DFT results

amorphous InGaZnO4 with a low mass density of 5.24 g cm⁻³, In atom (neighbours O at 2.11, 2.12, 2.12, 2.14 and 2.29 Å; nearest metal Zn at 2.93 Å), quenched, defect-free, sample ID 1 by r²SCAN ΔSCF (remark: not checked against measurements; a learned potential made the glass) -> core-electron binding energy shift ΔCEBE of In 3d from the In mean in the defect-free film -0.03 eV